DFT results

| formula | system | method | result |
|---|---|---|---|
| gaseous Ru(CH3N(CH3)NH)(Me-amd)(CO)2 | Me-amd: N,N'-dimethylacetamidinate | ωB97X-D3(BJ) | dipole moment 4.06 D |
| gaseous V(N(CH3)2)3(HCOO) | - | ωB97X-D3(BJ) | dipole moment 1.71 D |
| gaseous Co(tmeda)(C2H5)Cl | tmeda: tetramethylethylenediamine | ωB97X-D3(BJ) | dipole moment 8.07 D |
| gaseous GaMe2(iPr-amd) | name: (N,N'-diisopropylacetamidinato)dimethylgallium | ωB97M-V without VV10//ωB97X-D3(BJ) | dipole moment 3.00 D |
| gaseous Os(C5H4Br)(C5H5) (C5H4Br has SMILES Brc1ccc[cH-]1) | from the crystal with space group P21/m, 2 formula units per primitive cell, hypothetical packing copied from the Ru analogue | rev-vdW-DF2 | dipole moment 1.97 D; lowest harmonic wavenumber 29 cm-1; mean Os-C bond length 2.193 Å |
| gaseous Ta(CH3)2(NH2)Cl2 | - | ωB97X-D3(BJ) | dipole moment 0.99 D |
| gaseous Si(CH3)3(OC(CF3)(CHC(CF3)(O))) | - | ωB97X-D3(BJ) | dipole moment 2.38 D |
| gaseous Ta(CH3)3(NH2)2 | - | ωB97X-D3(BJ) | dipole moment 0.85 D |
| gaseous Al(CH3CH2O)(CH3)2 | - | ωB97X-D3(BJ) | dipole moment 1.03 D |
| gaseous Au(C12H27P)(C6H9) (C12H27P has SMILES CC(C)(C)P(C(C)(C)C)C(C)(C)C, C6H9 has SMILES [C-]#CC(C)(C)C) | from the crystal with space group Pna21, 4 formula units per primitive cell | rev-vdW-DF2 | dipole moment 6.78 D; mean Au-C bond length 1.978 Å; mean Au-P bond length 2.306 Å |
| gaseous Hf(NMe2)3(O2CH) | name: tris(dimethylamido)(formato)hafnium | ωB97M-V without VV10//ωB97X-D3(BJ) | dipole moment 0.50 D |
| gaseous In2(C2H6NO)2(Et)4 (C2H6NO has SMILES NCC[O-]) | from the crystal with space group P21/c, 2 formula units per primitive cell, hypothetical packing copied from the Al analogue | rev-vdW-DF2 | dipole moment 0.40 D; lowest harmonic wavenumber 20 cm-1; mean In-O bond length 2.236 Å; mean In-C bond length 2.190 Å; mean In-N bond length 2.607 Å |
| gaseous Nb(NH2NH)(CH3)3Cl | - | ωB97X-D3(BJ) | dipole moment 6.52 D |
| gaseous Ir(Me-amd)(NH2)2(CO)2 | Me-amd: N,N'-dimethylacetamidinate | ωB97X-D3(BJ) | dipole moment 1.85 D |
| gaseous ScF3 | - | ωB97X-D3(BJ) | dipole moment 0.05 D |
| gaseous Hf(OSi(NH2)3)(MeCp)(CH3)2 | - | ωB97X-D3(BJ) | dipole moment 2.86 D |
| gaseous Fe(C5H4I)(C5H5) (C5H4I has SMILES Ic1cc[cH-]c1) | from the crystal with space group Pc, 4 formula units per primitive cell | rev-vdW-DF2 | dipole moment 1.92 D; lowest harmonic wavenumber 34 cm-1; mean Fe-C bond length 2.031 Å |
| gaseous W(OH)BrF4 | - | ωB97X-D3(BJ) | dipole moment 3.47 D |
| gaseous Mo(SiF2I)I3 | - | ωB97X-D3(BJ) | dipole moment 3.05 D |
| gaseous CH3N(CH3)SiH2SiH2Cl | - | ωB97X-D3(BJ) | dipole moment 1.55 D |
| gaseous Ag3(C5ClF6N2)3 (C5ClF6N2 has SMILES FC(F)(F)c1n[n-]c(C(F)(F)F)c1Cl) | from the crystal with space group Pbca, 8 formula units per primitive cell, an ordered model of a disordered crystal | rev-vdW-DF2 | dipole moment 0.13 D; mean Ag-N bond length 2.078 Å |
| gaseous SiCl(CH3)(OCH3)2 | - | ωB97X-D3(BJ) | dipole moment 1.30 D |
| gaseous AlC12H26NO3, the monomer of Al2(C11H23NO3)2(Me)2 (C11H23NO3 has SMILES COCCN(CC(C)(C)[O-])CC(C)(C)[O-]) | from the crystal with space group P-1, 1 formula unit per primitive cell | rev-vdW-DF2 | dipole moment 6.29 D; lowest harmonic wavenumber 27 cm-1 |
| gaseous La(C9H15O2)3(phen) (C9H15O2 has SMILES CC(C)C(=O)C=C([O-])C(C)C) | from the crystal with space group P21/c, 4 formula units per primitive cell, hypothetical packing copied from the Dy analogue | rev-vdW-DF2 | dipole moment 6.51 D; mean La-O bond length 2.452 Å; mean La-N bond length 2.748 Å |
| gaseous Ta(GeH2I)I4 | - | ωB97X-D3(BJ) | dipole moment 1.38 D |
| gaseous SnMe3(NiPr2) | name: (diisopropylamido)trimethyltin | ωB97M-V without VV10//ωB97X-D3(BJ) | dipole moment 0.41 D |
| gaseous CH3SiH(CH3)PH2 | - | ωB97X-D3(BJ) | dipole moment 1.64 D |
| gaseous Mo(CH3)Br3 | - | ωB97X-D3(BJ) | dipole moment 1.65 D |
| gaseous Hf(NHSi(OSiH3)3)CpCl2 | - | ωB97X-D3(BJ) | dipole moment 2.97 D |
| gaseous Co((CH3)3CNH)(tmeda)Cl | tmeda: tetramethylethylenediamine | ωB97X-D3(BJ) | dipole moment 6.97 D |
| gaseous Si(OMe)3(acac) | name: (acetylacetonato)trimethoxysilane | ωB97M-V without VV10//ωB97X-D3(BJ) | dipole moment 4.74 D |
| gaseous Zr(C9H15N2Si)4 (C9H15N2Si has SMILES Cc1cc[n-]c(=N[Si](C)(C)C)c1) | from the crystal with space group P-1, 4 formula units per primitive cell | rev-vdW-DF2 | dipole moment 0.13 D; mean Zr-N bond length 2.303 Å |